Computed values

| Crystal | Symmetry | Case | Functional | Remark | Result |
|---|---|---|---|---|---|
| 4H-SiC(0001), with one H on each top Si atom | - | etch step (*C)3SiH + NF2(g) → (*C)3Si• + NHF2(g) (NF2• taking H), 0.98 nm² cell | transition-state theory on RPBE//r2SCAN+rVV10 | r2SCAN+rVV10 missed its lab check on barriers; on the hexagonally stacked one of this polytype's two terraces; semilocal DFT tends to lower or remove radicals' barriers; the products lie above the transition state | log10 of the rate of crossing the barrier in s⁻¹ (from the gas at 1 Torr, per free site, 25 °C) -11.1; log10 of the rate of crossing the barrier in s⁻¹ (from the gas at 1 Torr, per free site, 250 °C) -5.2; log10 of the rate of crossing the barrier in s⁻¹ (from the gas at 1 Torr, per free site, 600 °C) -1.9 |
| hydroxylated α-cristobalite SiO₂(101) (4.9 OH/nm², single silanols) | - | etch step (*O)3TiF + HF(g) + H2O(g) → (*O)2TiF2···*OH + H2O(g) (HF adding across the Ti-O back bond, with H2O as the proton's relay; Ti in place of the reacting Si atom), 1.63 nm² cell | RPBE//r2SCAN+rVV10 | not checked against measurements; a lower adsorbed state, with the proton already passed, may exist | co-adsorption energy of both molecules before reaction (negative if bound) -0.70 eV |
| wet-etch step in which F⁻(aq) cleaves the Ge-Ge bond of GeH(SiH₃)₂-GeH₃ (cluster model of SiGe) | - | 3 further explicit waters, etchant at 1 mol/L, direct path with no adduct | LC-ωPBE-D3(BJ)/SMD//B3LYP-D4 | this method missed its lab check | Gibbs energy of the reactant complex relative to the separated reactants (25 °C) 36.5 kJ/mol; Gibbs energy of the first transition state relative to the separated reactants (Ge-F forms, Ge-O forms and Ge-Ge breaks, 25 °C) 171.7 kJ/mol; Gibbs energy of the intermediate relative to the separated reactants (with the bond broken and a new group on the center, 25 °C) 167.3 kJ/mol; Gibbs energy of the second transition state relative to the separated reactants (H transfer, 25 °C) 178.9 kJ/mol; Gibbs energy of the product complex relative to the separated reactants (25 °C) 81.2 kJ/mol |
| ordered Hf₀.₅Zr₀.₅O₂ | No. 7 | Zr vacancy defect complexed with an O vacancy defect, polar orthorhombic phase, Hf and Zr in alternate (001) planes, charge -3, spin 1/2, on the O site with 1 Hf and 2 Zr at a mean 2.11 Å, about C1 symmetry, nucleus: Zr with 6 O at 2.00 to 2.28 Å, with the most spin | PBEsol on HSE06 geometries | the isotropic part lacks core polarization | axial ⁹¹Zr hyperfine coupling b (A∥ = a + 2b) -13.9 MHz |
| anatase (TiO₂) | - | interstitial Cu atom | r2SCAN with HSE06 band edges | a lower state may be missing; such peaks were too low in GaN | emission peak if radiative (electron capture at charge +3) 1.25 eV |
| fluorine-passivated Si(100)-2×1 surface with one fluorine atom on each dimer atom | - | etch step (*Si)2(*SiF)SiF + F2(g) → (*Si)2SiF2 + *SiF2 (F2 breaking the Si-Si dimer bond; biaxially strained by +2%), 1.23 nm² cell | r2SCAN+rVV10 | - | zero-point correction to the reaction energy (from the separated reactants to the product) 0.09 eV |
| a single Mo adatom on Ru(0001) with a quarter monolayer of O | - | - | RPBE | the same calculation in r2SCAN+rVV10 missed its lab check on metal adatoms; a lower site may have been missed; the adatom is metastable, as it's lower once it enters or rearranges the surface; the added element's arrangement is assumed | adsorption energy from the free atom (negative if bound) -5.444 eV |
| cleavage of the Si-N bond in SiF₃-N(SiH₃)₂ (Si3N4 cluster model) by aqueous HF in the presence of H₃PO₄ | - | 3 further explicit waters, etchant at 1 mol/L, its parts already together, associative path | ωB97M-V/SMD//B3LYP-D4 | this method missed its lab check | electronic energy of the third intermediate relative to the separated reactants (adduct) -107.0 kJ/mol; electronic energy of the fourth transition state relative to the separated reactants (Si-N breaks) -76.5 kJ/mol; electronic energy of the product complex relative to the separated reactants -99.9 kJ/mol |
| oxygen vacancy in 5:1:6 amorphous In-Ga-Zn oxide (In:Ga:Zn cation ratio) | - | 162-atom sample no. 7 | HSE06 | a learned potential made the glass; not checked against measurements; the RPA puts such levels lower in energy; corrected for the glass's own relaxation | transition level below conduction band (+2/0, between each charge's most stable site) -0.49 eV |
| N-doped 180° (100) domain wall (N on the O site) in the polar orthorhombic Pca2_1 phase of HfO₂ | - | with the tetragonal pattern kept and the polar layers in register, charge -1, defect at (0.25, 0.75, 0.25) of the non-polar parent's cell, 3-fold O site, one defect per 51 Å² of wall, wall moving with oxygen staying in its cation tetrahedron | HSE06 on r2SCAN+rVV10 geometries | not checked against measurements; depends on the cell's width | barrier for the same area of wall without the defect 0.337 eV |
| homogeneous gas-phase protolytic reaction between SiCl(CH₃)₃ and HCOOH producing SiCl(CH₃)₂(OCHO) and CH₄ | - | - | PBE0-D3(BJ)//ωB97X-D3(BJ) | - | reaction enthalpy at 298 K -90.1 kJ/mol |
| a shorted capacitor of tetragonal (P4mm) PbZr0.5Ti0.5O3 (001) between O-ended RuO2(101) electrodes | - | 11 cation planes thick, ending in PbO, ordered alloy, rutile RuO2 strained to fit the film, single domain | PBEsol on r2SCAN+rVV10 geometries | the same calculation in HSE06 missed its lab check; the electrode is strained by up to 5.5%; an interface reacted | electron barrier (interface that the polarization points away from) 1.57 eV; electron barrier (interface that the polarization points toward) 0.83 eV; hole barrier (interface that the polarization points away from) 0.83 eV; hole barrier (interface that the polarization points toward) 1.57 eV |
| rutile SnO₂ | No. 136 | W substitutional on Sn, in its lowest form at each charge | HSE06 | not checked against measurements | relaxation volume (charge +2, Fermi level at the valence band top) -4.0 Å³; relaxation volume (charge +2, Fermi level at the conduction band bottom) 13.7 Å³; slope of the formation energy with tensile biaxial strain in the (001) plane (charge +2, Fermi level at the valence band top) 56 meV/%; slope of the formation energy with tensile strain under uniaxial stress along [100] (charge +2, Fermi level at the valence band top) 12 meV/% |
| gaseous TaCl(NH2)⁻ | - | triplet, anion of: amidochlorotantalum | r2SCAN-D4//ωB97X-D3(BJ) | the singlet is spin-contaminated, so the true gap is probably about twice this; a ground state's spin is unsure | electronic energy of the singlet relative to the triplet -0.06 eV |
| monoclinic Ga₂O₃ | - | Au substitutional on Ga, on the 4i site with 6 O neighbours at a mean 2.00 Å | DD-RSH-CAM | - | distance from the Au atom to its nearest neighbour, O (charge -1) 2.09 Å; displacement of the Au atom from the lattice site (charge -1) 0.04 Å; distance from the Au atom to its nearest neighbour, O (charge -2) 2.03 Å; displacement of the Au atom from the lattice site (charge -2) 1.03 Å |
| cristobalite-like GeSe₂ | No. 122 | Fe substitutional on Ge | DD-RSH-CAM | less sure for a partly filled d or f shell; a charge may not be stable; this method missed its lab check | transition level above valence band (+1/0) 0.09 eV; transition level below conduction band (+1/0) 2.78 eV |
| ZnPd₅P | No. 123 | - | r2SCAN+SOC | not checked against measurements | Fermi surface area summed over both spins 19.9 Å⁻²; mean Fermi velocity 6.65 ×10⁵ m/s; density of states at the Fermi level 0.292 states/(eV atom) |
| reaction Co(acac)3(g) + 15/2 H2(g) → Co(s) + 6 CO(g) + 9 CH4(g) | - | acac: acetylacetonate | ωB97M-V with measured sublimation enthalpies | this method missed its lab check | reaction enthalpy at 298 K -2.14 eV |
| bare (110) face of molybdenum | - | trimethylgallium adsorbed on a full inhibitor layer of aniline (bound by aniline → C6H6N* + ½ H2; 2.6 per nm²), 1.54 nm² cell | transition-state theory on optB88-vdW//r2SCAN+rVV10 | not checked against measurements; with estimated vibrations | Arrhenius activation energy of molecular desorption (250 °C) 0.64 eV; log10 of the rate constant of molecular desorption in s⁻¹ (150 °C) 8.4; log10 of the rate constant of molecular desorption in s⁻¹ (250 °C) 9.9; log10 of the rate constant of molecular desorption in s⁻¹ (350 °C) 10.9 |
| the gas-phase reaction V(OSiMe3)4 → V(OSiMe3)3 + OSiMe3 | - | - | a collision-limit estimate on r2SCAN-D4//PBE0-D3(BJ) | not checked against measurements | log10 of an upper bound on the high-pressure rate constant in s⁻¹ (200 °C) -24.6; log10 of an upper bound on the high-pressure rate constant in s⁻¹ (300 °C) -16.5; log10 of an upper bound on the high-pressure rate constant in s⁻¹ (400 °C) -10.8 |
| Co(CO)₃ + SiH₂Cl₂ → Co(SiH₂Cl)Cl(CO)₃ (gas phase, oxidative addition) | - | - | PBE0-D3(BJ)//ωB97X-D3(BJ) | the same calculation in ωB97M-V missed its lab check on activation energies | activation enthalpy at 298 K (from separated reactants, doublet path) -0.8 kJ/mol |
| tetragonal (P42/nmc) ZrO2 with Ce on 6.25% of the cation sites | - | clamped to the polar phase's (111) plane at 0% biaxial strain, in its own lowest orientation, one quasi-random Zr30Ce2O64 cell | r2SCAN+rVV10 | not checked against measurements | shortest edge of the pseudocubic cell 5.103 Å; middle edge of the pseudocubic cell 5.108 Å; longest edge of the pseudocubic cell 5.230 Å |
| iPrOH adsorbed on chlorinated monoclinic HfO2(-111), with 2.3 terminal Cl and 6.9 bridging Cl per nm² | - | coverage 0.76 per nm², intact | HSE06-D3//r2SCAN+rVV10 | not checked against measurements | adsorption energy (negative if bound) -0.63 eV |
| tetragonal (P42/nmc) Hf0.75Zr0.25O2 with Sr on 6.25% of the cation sites and compensating vacancies on 3.12% of the O sites | - | stress-free, one quasi-random Hf23Zr7Sr2O62 cell | r2SCAN | not checked against measurements; the tetragonal cell is distorted, and is tetragonal only on average | shortest edge of the pseudocubic cell 5.121 Å; middle edge of the pseudocubic cell 5.125 Å; longest edge of the pseudocubic cell 5.171 Å |